Simulation summary

1. Ru(0001), with a quarter layer of O in hcp hollows (2×2), surface Ru atom (bonded to H, O and 9 Ru; 1.1 Å below the adsorbate-free surface's top heavy atom; one of 2 alike) beside adsorbed atomic H, coverage 0.99 per nm²: RPBE ΔSCF on r2SCAN+rVV10 geometries Ru 3d5/2 core-electron binding energy (CEBE) from E_F on a scale anchored to one measured line 280.06 eV, Ru 3d5/2 CLS relative to the substrate component 0.06 eV